DFT (r2SCAN) run on tetragonal ordered Sr0.75Ca0.25Sn3 in P4/mmm finished: resistivity times mean free path along worst axis = 24.7 ×10⁻¹⁶ Ω m²
DFT (r2SCAN) run on tetragonal TiNbGe in I4/mmm finished: resistivity times mean free path along worst axis = 16.0 ×10⁻¹⁶ Ω m²
DFT (r2SCAN) run on trigonal Sc3RuIr2 in P-3m1 finished: resistivity times mean free path along worst axis = 11.8 ×10⁻¹⁶ Ω m²
DFT (r2SCAN) run on Pd6Ag5Bi in Cmmm finished: resistivity times mean free path along worst axis = 22.7 ×10⁻¹⁶ Ω m²
DFT (r2SCAN) run on orthorhombic Y3CuN in Cmcm finished: resistivity times mean free path along worst axis = 124 ×10⁻¹⁶ Ω m², spin polarisation of current = 7 %
DFT (r2SCAN) run on trigonal Zr4In2CO in P-3m1 finished: resistivity times mean free path along worst axis = 46.1 ×10⁻¹⁶ Ω m²
DFT (r2SCAN) run on α-Ce2S3 in Pnma finished: resistivity times mean free path along worst axis = 523 ×10⁻¹⁶ Ω m², spin polarisation of current = 54 %
DFT (r2SCAN) run on orthorhombic LaZn2Al in Amm2 finished: resistivity times mean free path along worst axis = 40.2 ×10⁻¹⁶ Ω m²